Relaxed structures from a DFT study of Ge on As's site at the B core of the 30° Shockley partial in BAs (F-43m)

They can include metastable forms and reference structures, such as a clean host or a free molecule. Learned potentials proposed many of the starting structures, and made any amorphous part.

The defect in the dipole's cell (As287B288Ge, charge -1), relaxed in r2SCAN:
576
Lattice="18.0959 -16.6167 0.8433 17.1672 16.6167 -0.6945 0 0 13.5337" pbc="T T T"
As 10.553 7.951 -0.266
B 12.529 8.636 -0.168
B 24.258 8.637 -0.212
B 14.578 3.106 -0.057
As 14.527 5.178 -0.113
As 20.398 5.177 -0.093
B 16.483 5.866 -0.091
B 22.336 5.875 -0.138
As 16.464 7.938 -0.104
As 22.318 7.936 -0.147
B 18.42 8.624 -0.1
As 12.546 10.72 -0.147
As 18.425 10.696 -0.077
B 14.523 11.399 -0.085
B 20.377 11.382 -0.096
As 18.509 2.413 -0.02
B 20.443 3.11 -0.046
As 14.572 13.474 -0.017
As 20.403 13.453 -0.041
B 16.547 14.168 0.008
As 16.663 -0.353 0.088
B 12.8 0.334 0.077
B 18.592 0.342 0.067
B 22.653 -2.408 0.223
As 10.906 -0.387 0.152
B 10.941 -2.472 0.256
As 24.71 -5.853 0.379
B 9.053 -5.303 0.401
As 9.054 -3.283 0.397
As 26.687 -3.016 0.422
As 7.091 -5.937 0.498
B 26.682 -5.13 0.472
B 5.176 -2.474 0.608
As 5.227 -0.372 0.742
B 28.708 -2.373 0.775
B 3.344 0.352 0.828
As 34.775 -0.355 0.972
B 32.859 0.355 1.018
As 3.546 2.436 1.007
B 5.551 3.112 1.083
As 28.855 -0.294 1.155
As 5.594 5.191 1.157
B 29.114 3.186 1.295
As 29.14 5.235 1.322
B 7.58 5.856 1.32
B 25.251 5.912 1.443
B 9.567 8.662 1.391
As 9.649 2.365 1.499
As 27.181 2.523 1.487
As 11.564 5.171 1.496
As 23.321 5.194 1.541
As 13.517 7.946 1.54
As 25.238 7.96 1.452
As 21.434 2.42 1.646
B 11.608 3.093 1.564
B 23.359 3.127 1.583
As 17.47 5.175 1.61
B 13.529 5.867 1.558
B 19.417 5.865 1.599
As 19.396 7.932 1.587
B 15.483 8.63 1.583
B 21.342 8.62 1.557
As 15.494 10.706 1.608
As 21.342 10.682 1.576
B 17.458 11.393 1.626
As 8.095 -0.564 1.748
B 21.531 0.349 1.729
As 15.575 2.412 1.662
B 17.519 3.105 1.66
As 17.498 13.467 1.688
B 19.457 14.162 1.678
B 17.751 -13.472 1.844
As 13.747 -0.36 1.805
As 19.6 -0.35 1.761
As 25.397 -0.294 1.753
B 9.905 0.313 1.81
B 15.678 0.342 1.77
As 15.793 -14.17 1.853
As 17.796 -11.399 1.903
B 19.759 -10.712 1.923
As 19.776 -8.636 1.946
B 15.871 -7.949 1.947
As 15.85 -5.879 1.932
B 17.797 -5.186 1.921
As 17.751 -3.116 1.873
B 13.839 -2.429 1.887
B 19.696 -2.421 1.87
B 13.916 -10.697 1.956
As 13.921 -8.635 1.975
B 21.742 -7.951 1.991
As 21.735 -5.872 1.973
B 11.947 -5.212 1.99
B 23.699 -5.173 2.036
As 11.915 -3.144 1.95
As 23.666 -3.093 1.965
B 25.619 -2.357 2.021
As 25.696 -8.66 2.14
B 10.02 -7.982 2.079
As 10.016 -5.932 2.086
B 8.07 -2.57 2.079
As 27.678 -5.853 2.208
B 6.118 -5.255 2.214
B 27.167 0.571 2.173
As 6.13 -3.202 2.251
B 29.664 -5.192 2.377
B 6.348 0.317 2.412
As 29.706 -3.111 2.45
B 31.71 -2.439 2.526
As 2.384 -0.36 2.502
B 0.466 0.351 2.55
As 31.905 -0.353 2.695
B 30.028 0.351 2.776
As 6.555 2.386 2.768
As 30.082 2.455 2.927
B 28.169 5.922 3.036
B 8.578 3.029 3.094
B 26.207 3.287 3.139
As 8.578 5.139 3.058
As 26.208 5.291 3.132
As 10.555 7.953 3.118
B 10.554 5.854 3.151
B 22.342 5.873 3.245
As 22.32 7.935 3.236
B 12.529 8.639 3.217
B 24.263 8.626 3.172
As 12.543 10.724 3.24
As 12.619 2.403 3.306
As 24.326 2.458 3.278
B 14.573 3.103 3.329
B 20.45 3.107 3.336
As 14.524 5.176 3.271
As 20.402 5.176 3.29
B 16.481 5.865 3.292
As 16.464 7.938 3.279
B 18.42 8.625 3.283
As 18.428 10.697 3.306
B 14.52 11.401 3.303
B 20.383 11.385 3.286
As 20.417 13.458 3.339
B 18.614 0.342 3.446
B 24.36 0.368 3.391
As 18.515 2.413 3.362
As 14.565 13.477 3.374
B 16.539 14.168 3.397
As 18.701 -14.174 3.525
B 20.678 -13.476 3.55
As 16.681 -0.352 3.467
As 22.476 -0.337 3.459
B 12.741 0.335 3.482
B 14.85 -13.463 3.574
As 14.881 -11.394 3.628
As 20.73 -11.402 3.617
B 16.833 -10.706 3.609
As 16.84 -8.634 3.633
B 18.797 -7.948 3.637
As 18.782 -5.876 3.624
B 14.872 -5.19 3.626
B 20.737 -5.186 3.645
As 14.827 -3.122 3.58
As 20.693 -3.114 3.588
B 10.927 -2.459 3.644
B 16.763 -2.423 3.553
B 22.64 -2.408 3.611
As 10.81 -0.393 3.557
B 22.708 -10.723 3.679
As 11.005 -8.65 3.745
As 22.731 -8.639 3.7
B 12.946 -7.952 3.68
As 12.933 -5.89 3.671
B 24.706 -7.952 3.797
As 24.712 -5.855 3.762
B 9.028 -5.239 3.791
As 9.015 -3.172 3.789
As 26.702 -3.031 3.799
As 7.089 -5.934 3.883
B 26.688 -5.137 3.852
B 5.206 -2.478 3.989
B 27.229 0.566 3.998
B 28.736 -2.39 4.136
As 5.342 -0.391 4.1
B 3.415 0.343 4.182
As 34.75 -0.355 4.38
As 28.987 -0.317 4.416
B 32.829 0.353 4.431
As 3.559 2.43 4.382
B 5.558 3.106 4.455
As 5.598 5.188 4.535
B 29.134 3.194 4.646
As 27.214 2.515 4.717
As 29.147 5.239 4.697
B 7.582 5.854 4.701
B 9.566 8.663 4.775
As 9.622 2.356 4.889
As 11.558 5.166 4.881
As 23.319 5.195 4.933
B 13.526 5.863 4.942
B 25.249 5.915 4.856
As 13.516 7.942 4.923
As 25.237 7.962 4.853
B 21.341 8.618 4.94
As 25.524 -0.279 5.012
As 15.579 2.413 5.042
As 21.43 2.421 5.038
B 11.595 3.084 4.95
B 17.521 3.105 5.041
B 23.353 3.129 4.974
As 17.471 5.175 4.992
B 19.417 5.864 4.981
As 19.395 7.931 4.97
B 15.483 8.628 4.966
As 15.496 10.703 4.99
As 21.338 10.68 4.961
B 17.46 11.392 5.008
B 15.689 0.342 5.14
B 21.512 0.348 5.138
As 17.504 13.466 5.067
B 19.464 14.161 5.056
As 15.785 -14.171 5.246
B 17.747 -13.471 5.235
As 13.765 -0.359 5.167
As 19.588 -0.35 5.164
B 9.797 0.301 5.247
As 17.793 -11.398 5.296
B 13.919 -10.694 5.339
B 19.758 -10.709 5.31
As 19.776 -8.634 5.337
B 15.872 -7.947 5.328
As 15.85 -5.878 5.321
B 17.796 -5.187 5.309
As 11.919 -3.145 5.326
As 17.75 -3.116 5.26
As 23.679 -3.081 5.344
B 13.842 -2.429 5.263
B 19.692 -2.422 5.258
As 13.923 -8.633 5.361
B 10.02 -7.983 5.45
B 21.744 -7.948 5.376
As 10.018 -5.934 5.449
As 21.739 -5.867 5.358
B 11.949 -5.212 5.369
B 23.705 -5.166 5.417
B 25.644 -2.345 5.385
As 25.696 -8.661 5.522
B 8.044 -2.563 5.547
As 27.674 -5.852 5.595
B 6.113 -5.26 5.602
As 6.116 -3.211 5.65
B 29.658 -5.186 5.766
As 29.693 -3.1 5.846
B 31.691 -2.432 5.918
As 8.035 -0.559 5.911
As 2.416 -0.362 5.862
B 0.499 0.35 5.913
B 6.234 0.335 5.852
As 31.807 -0.34 6.11
B 29.857 0.385 6.198
As 6.528 2.398 6.163
As 30.033 2.467 6.318
As 8.573 5.141 6.444
B 28.174 5.91 6.418
B 8.567 3.034 6.481
B 26.268 3.117 6.511
As 26.243 5.2 6.508
B 10.552 5.854 6.535
As 10.553 7.951 6.501
B 22.336 5.875 6.629
As 22.318 7.936 6.62
B 12.529 8.637 6.599
B 24.257 8.637 6.556
As 12.546 10.721 6.62
B 24.511 0.381 6.739
As 12.629 2.403 6.685
As 18.509 2.413 6.747
As 24.348 2.441 6.654
B 14.578 3.106 6.71
B 20.443 3.11 6.721
As 14.527 5.178 6.654
As 20.398 5.177 6.674
B 16.483 5.866 6.676
As 16.464 7.938 6.663
B 18.42 8.625 6.667
As 18.425 10.696 6.691
B 14.523 11.4 6.682
B 20.377 11.382 6.671
As 14.572 13.475 6.75
As 20.403 13.453 6.726
As 22.558 -0.338 6.82
B 12.8 0.334 6.844
B 18.592 0.342 6.834
B 16.547 14.169 6.775
As 18.713 -14.178 6.903
B 20.686 -13.478 6.927
B 16.757 -2.424 6.938
As 10.906 -0.387 6.919
As 16.663 -0.353 6.855
B 14.826 -13.468 6.962
As 14.874 -11.395 7.016
As 20.733 -11.402 7
B 16.828 -10.705 6.999
As 16.832 -8.63 7.024
B 18.794 -7.95 7.026
As 18.783 -5.876 7.011
B 14.867 -5.183 7.012
B 20.74 -5.184 7.029
As 14.821 -3.119 6.962
As 20.7 -3.11 6.97
B 10.941 -2.472 7.023
B 22.653 -2.408 6.99
B 22.711 -10.726 7.06
As 10.996 -8.65 7.126
As 22.736 -8.64 7.082
B 12.936 -7.957 7.066
As 12.928 -5.892 7.055
As 24.709 -5.853 7.146
B 24.708 -7.952 7.178
B 9.052 -5.303 7.168
B 26.682 -5.13 7.238
As 9.054 -3.283 7.164
As 26.687 -3.017 7.189
As 7.091 -5.937 7.265
B 5.176 -2.474 7.375
B 28.707 -2.373 7.541
As 5.226 -0.372 7.509
B 3.344 0.353 7.595
As 34.775 -0.354 7.738
B 32.858 0.355 7.784
As 3.544 2.436 7.774
B 5.551 3.113 7.849
As 28.854 -0.295 7.922
As 5.593 5.192 7.924
B 29.114 3.187 8.063
As 29.144 5.237 8.09
B 7.579 5.856 8.087
B 25.252 5.912 8.21
As 25.24 7.96 8.218
B 9.566 8.662 8.157
As 9.648 2.365 8.266
As 27.182 2.524 8.253
B 11.608 3.092 8.332
B 23.359 3.128 8.35
As 11.564 5.171 8.263
As 23.322 5.194 8.308
B 13.529 5.867 8.325
As 13.517 7.946 8.307
B 21.343 8.62 8.324
As 21.342 10.682 8.343
As 15.575 2.412 8.429
As 21.434 2.421 8.412
B 17.519 3.104 8.427
As 17.47 5.174 8.377
B 19.417 5.865 8.366
As 19.396 7.932 8.355
B 15.482 8.631 8.35
As 15.494 10.706 8.375
B 17.458 11.394 8.393
B 19.457 14.162 8.445
As 8.095 -0.564 8.515
As 19.6 -0.35 8.528
As 25.397 -0.294 8.52
B 15.678 0.341 8.538
B 21.531 0.35 8.496
As 17.498 13.468 8.455
As 15.793 -14.17 8.622
B 17.754 -13.472 8.606
As 17.752 -3.119 8.641
B 19.695 -2.421 8.638
As 13.748 -0.362 8.571
B 9.905 0.313 8.577
As 17.791 -11.403 8.684
B 13.918 -10.694 8.729
B 19.755 -10.708 8.691
As 13.93 -8.629 8.738
As 19.778 -8.631 8.727
B 15.866 -7.942 8.711
As 15.848 -5.887 8.696
As 21.735 -5.872 8.742
B 17.795 -5.189 8.694
As 11.916 -3.145 8.717
As 23.666 -3.092 8.733
B 13.84 -2.433 8.654
B 10.024 -7.982 8.845
B 21.744 -7.953 8.753
B 11.948 -5.212 8.758
B 23.698 -5.173 8.802
B 8.07 -2.57 8.846
B 25.619 -2.357 8.788
As 25.694 -8.66 8.906
As 10.018 -5.932 8.852
B 27.167 0.571 8.94
As 27.677 -5.854 8.975
B 6.118 -5.255 8.981
As 6.13 -3.202 9.018
B 29.664 -5.192 9.143
As 29.706 -3.111 9.217
B 6.347 0.317 9.178
B 31.71 -2.438 9.293
As 2.384 -0.36 9.269
B 0.467 0.352 9.318
As 31.905 -0.353 9.462
B 30.026 0.349 9.542
As 6.554 2.386 9.535
As 30.08 2.451 9.694
As 8.577 5.139 9.825
B 28.17 5.923 9.803
B 8.577 3.029 9.861
B 26.208 3.288 9.905
As 26.209 5.291 9.899
B 10.554 5.854 9.918
As 10.553 7.953 9.885
B 24.266 8.626 9.939
As 24.326 2.459 10.045
As 14.524 5.176 10.038
B 22.343 5.873 10.012
As 16.464 7.938 10.046
As 22.321 7.935 10.003
B 12.528 8.639 9.984
As 12.543 10.724 10.007
As 12.62 2.402 10.073
As 18.515 2.413 10.129
B 14.573 3.103 10.096
B 20.45 3.107 10.103
As 20.403 5.176 10.057
B 16.481 5.865 10.059
B 18.42 8.626 10.05
As 18.428 10.698 10.073
B 14.52 11.401 10.07
B 20.383 11.385 10.053
As 14.565 13.477 10.141
As 20.417 13.458 10.106
As 16.681 -0.354 10.234
As 22.477 -0.335 10.226
B 12.742 0.333 10.249
B 18.613 0.342 10.213
B 24.361 0.37 10.158
B 16.539 14.169 10.164
As 18.7 -14.174 10.292
B 14.842 -13.463 10.341
B 20.677 -13.475 10.317
As 14.829 -3.127 10.347
B 16.763 -2.425 10.32
As 10.81 -0.394 10.324
As 14.893 -11.397 10.395
As 20.728 -11.401 10.384
B 16.83 -10.707 10.375
B 22.707 -10.723 10.446
Ge 16.842 -8.635 10.4
B 12.95 -7.954 10.447
B 18.798 -7.946 10.405
As 12.936 -5.892 10.438
As 18.789 -5.886 10.391
B 14.875 -5.194 10.393
B 20.735 -5.179 10.412
As 20.696 -3.111 10.355
B 10.928 -2.46 10.41
B 22.641 -2.404 10.377
As 11.01 -8.65 10.511
As 22.73 -8.638 10.467
As 24.711 -5.855 10.529
B 24.705 -7.952 10.563
As 7.09 -5.934 10.649
B 9.029 -5.24 10.558
B 26.687 -5.137 10.619
As 9.016 -3.173 10.556
As 26.701 -3.031 10.566
B 5.206 -2.478 10.756
B 27.229 0.566 10.765
B 28.735 -2.391 10.903
As 5.341 -0.391 10.867
B 3.414 0.343 10.949
As 34.75 -0.354 11.148
As 3.558 2.43 11.149
As 28.986 -0.318 11.183
B 32.828 0.354 11.199
B 5.557 3.106 11.222
As 5.597 5.189 11.302
B 29.133 3.195 11.412
As 27.214 2.515 11.484
As 29.15 5.241 11.462
B 7.582 5.854 11.468
B 9.565 8.663 11.542
As 11.558 5.166 11.647
B 25.25 5.915 11.622
As 25.24 7.962 11.62
As 9.622 2.355 11.656
B 11.595 3.083 11.717
B 23.353 3.13 11.741
As 23.319 5.196 11.7
B 13.526 5.863 11.709
B 19.417 5.864 11.748
As 13.516 7.942 11.69
As 19.395 7.931 11.737
B 15.483 8.628 11.733
B 21.341 8.618 11.707
As 21.338 10.68 11.728
As 25.524 -0.279 11.779
As 15.579 2.412 11.809
As 21.43 2.421 11.805
B 17.521 3.105 11.808
As 17.471 5.175 11.759
As 15.496 10.703 11.757
B 17.46 11.392 11.775
As 17.503 13.466 11.834
B 19.464 14.161 11.823
As 13.766 -0.361 11.934
As 19.588 -0.35 11.931
B 15.689 0.341 11.907
B 21.512 0.349 11.904
As 15.786 -14.17 12.011
B 17.749 -13.472 12.007
As 17.789 -11.402 12.048
As 17.75 -3.12 12.025
B 13.844 -2.433 12.03
B 19.692 -2.421 12.023
B 9.797 0.301 12.014
B 13.921 -10.691 12.1
B 19.753 -10.706 12.075
As 13.93 -8.628 12.131
As 19.779 -8.628 12.09
B 21.745 -7.95 12.149
B 15.866 -7.943 12.097
As 15.847 -5.887 12.091
As 21.739 -5.868 12.123
B 11.95 -5.213 12.135
B 17.794 -5.189 12.07
As 11.919 -3.146 12.093
As 23.679 -3.081 12.11
B 10.024 -7.983 12.217
As 10.02 -5.935 12.216
B 23.704 -5.166 12.184
B 25.644 -2.344 12.152
As 25.694 -8.661 12.289
B 8.044 -2.564 12.313
As 27.674 -5.852 12.362
B 6.113 -5.261 12.368
As 6.116 -3.211 12.417
B 29.657 -5.186 12.533
As 29.693 -3.101 12.613
As 2.416 -0.362 12.63
B 6.234 0.335 12.619
B 31.691 -2.432 12.685
As 8.035 -0.56 12.677
B 0.499 0.349 12.684
As 31.807 -0.34 12.877
As 6.528 2.398 12.929
B 29.857 0.385 12.965
As 30.033 2.467 13.083
B 8.567 3.034 13.248
As 8.573 5.141 13.21
B 28.174 5.91 13.183
B 26.268 3.117 13.277
As 26.243 5.2 13.275
B 10.552 5.854 13.302
As 24.348 2.441 13.42
B 24.511 0.381 13.506
As 12.629 2.403 13.452
As 22.558 -0.338 13.586
As 18.713 -14.179 13.672
B 14.826 -13.468 13.727
B 20.686 -13.478 13.695
As 14.821 -3.119 13.733
As 20.7 -3.11 13.736
B 16.757 -2.424 13.703
As 14.874 -11.395 13.777
As 20.733 -11.402 13.761
B 16.828 -10.705 13.755
B 22.711 -10.726 13.828
As 16.832 -8.63 13.776
B 12.936 -7.957 13.829
B 18.794 -7.949 13.783
As 12.928 -5.892 13.822
As 18.783 -5.876 13.771
B 14.867 -5.184 13.775
B 20.74 -5.184 13.794
As 10.997 -8.65 13.897
As 22.736 -8.64 13.85
B 24.708 -7.952 13.949
